Calculated properties

With r2SCAN+rVV10, we obtain for Rb₄InBr₅ in I4 a 4p-projected electron count per Rb site in the occupied bands of 6.0, a band center ε_4p − E_VBM of occupied Rb states of -10.25 eV, a 5s-projected electron count per In site in the occupied bands of 1.9, a band center ε_5s − E_VBM of occupied In states of -2.45 eV, a 5p-projected electron count per In site in the occupied bands of 0.9 and a 4p-projected electron count per Br site in the occupied bands of 5.7.
With r2SCAN+rVV10, we obtain for SbS₂ in C2/m a 5s-projected electron count per Sb site in the occupied bands of 1.9, a band center ε_5s − E_VBM of occupied Sb states of -8.35 eV, a 5p-projected electron count per Sb site in the occupied bands of 2.4, a 3p-projected electron count per S site in the occupied bands of 4.4 and a band center ε_3p − E_VBM of occupied S states of -3.26 eV.
With r²SCAN, we obtain for Na₂BaCeF₈ in I-4m2 a 2p-projected electron count per F site in the occupied bands of 5.6 and a band center ε_2p − E_VBM of occupied F states of -1.13 eV.
With r²SCAN, we obtain for NiPt2Ag in R3m a 3d-projected electron count per Ni site in the occupied bands of 8.6, a nickel 3d band centre (filled states only, Fermi level at zero) of -2.42 eV, a 5d-projected electron count per Pt site in the occupied bands of 9.0, a platinum 5d band centre (filled states only, Fermi level at zero) of -3.45 eV, a 4d-projected electron count per Ag site in the occupied bands of 9.8 and a silver 4d band centre (filled states only, Fermi level at zero) of -4.77 eV.